| Compound | Symmetry | Case | Method | Result |
|---|---|---|---|---|
| TiCo₆Ge₆ | No. 191 | - | r²SCAN | modulus of rigidity 113 GPa; Young's modulus 283 GPa |
| SrZrGe₂O₇ | No. 5 | - | HSE06 | theoretical energy band gap 5.81 eV |
| La5RuTe4 | I4/m | (100) surface | r²SCAN | specific surface energy 0.57 J m-2 |
| TiPt₈(110) | No. 139 | slab: large | RPBE | sulfur adsorption energy calculated with the RPBE functional -1.63 eV |